Calculated properties

LiCu (Pm-3m) was studied in GGA-PBEsol, where its theoretical density equals 4.708 g/cc. Within MACE-MPA-0 (machine-learned potential), KLaZrRuO₆ (F4̄3m) is found to have an enthalpy of formation of -2.51 eV atom⁻¹.